* InGaZnO4 (amorphous), O atom (bonded to 1 In, 1 Ga and 1 Zn at 1.84 to 2.06 Å), defect-free, quenched sample 3: r2SCAN (remark: such values missed their lab check; a learned potential made the glass) ¹⁷O quadrupolar coupling constant C_Q 5.06 MHz, quadrupolar asymmetry parameter η_Q 0.41